| Formula | Symmetry | Method | ⟨d⟩ from the Zr site to its 12 NNs [angstrom] |
|---|---|---|---|
| monoclinic ZrTaPd$_{10}$ | C2/m | r²SCAN | 2.790 |